{"compound": "Tl2PdHgCl6", "space_group": "C2/m", "system": "lead atom occupying a thallium lattice site (Pb_Tl), 1 out of 6", "method": "PET-OMat-S (machine-learned potential)", "energy of substitution [eV]": -0.17}
{"compound": "LiLa2FeO6", "space_group": "R-3", "system": "gold atom occupying an iron lattice site (Au_Fe), 1 out of 4", "method": "DFT (r2SCAN)", "remark": "not the ground state; doubtful", "energy of substitution [eV]": 5.03}
{"compound": "Ga2GeO5", "space_group": "Pnnm", "system": "selenium atom occupying an oxygen lattice site (Se_O) (site 2 of 4), 1 out of 20", "method": "hybrid DFT (HSE06)", "energy of substitution [eV]": 3.95}
{"compound": "BaIrO3", "space_group": "C2/c", "system": "Gd substituting for Ba (10-fold site), 1 in 6", "method": "SevenNet-l3i5 (machine-learned potential)", "energy of substitution [eV]": -1.34}